Simulation summary

ordered In<sub>0.6</sub>Ga<sub>0.4</sub>P<sub>0.8</sub>As<sub>0.2</sub> (Imm2, orthorhombic), (001) in-plane biaxial strain of -1.5% by HSE06 -> calculated band gap 1.4 eV
Ti3WPt2 (P4/mmm) by HISS -> calculated band gap 0.0 eV